DFT results

With LDA (VWN), we obtain for CrMo$_2$Ir$_6$Zn$_3$ (space group #65) (remark: doubtful: it includes the strain energy of another functional's geometry) a ΔE$_{mix}$ vs. P4/mmm MoIr$_2$Zn and P4/mmm CrIr$_2$Zn of 9.459 meV atom⁻¹.